Computed values

compound & system & method & remark & Co–N distance in the transition state, breaking bond [angstrom] & ν$_{imag}$ of the transition state (magnitude, slab frozen) [1/cm] & Q$_{ads}$^TS (Bader, net) [e] & ZPE correction to the forward barrier [eV] \\
\hline
reaction Co(iPr-amd)2* → Co(iPr-amd)* + iPr-amd* on Si-terminated CoSi2(111) & iPr-amd: N,N'-diisopropylacetamidinate & rev-vdW-DF2 & the barrier may be far too high, as the path may not begin at the reactant's lowest pose; DFT didn't follow the whole path & 1.91 & 35 & 0.14 & -0.02 \\
elementary step Co(CO)$_{2}$(NO)* → Co(CO)$_{2}$* + NO* on CoAl(110) with mixed Al/Co termination & - & rev-vdW-DF2 & - & 2.47 & 177 & -1.48 & -0.04 \\